Computed values

* CuInSe2 in I-42m: PBEsol+D3(BJ) harmonic mean of the directional hole effective masses 3.001 m0 [lab value: CuInSe2 (chalcopyrite, I-42d): hole mass = 0.73 m_e]